Computed values

When an O atom (bonded to 2 Ga and 1 Zn; 3.98 Å from the defect) at interstitial H (charge -1; as H on metal; nearest metals Ga at 1.7 Å, Zn at 1.9 Å, Ga at 2.4 Å, Ga at 2.6 Å and Ga at 3.2 Å) in InGaZnO4 quenched into the amorphous state at 3 K ps⁻¹ is calculated with r2SCAN meta-GGA (remark: such values missed their lab check; a learned potential made the glass; usually not the lowest form at this charge), the ¹⁷O C_Q is 4.79 MHz and the EFG asymmetry parameter η is 0.10.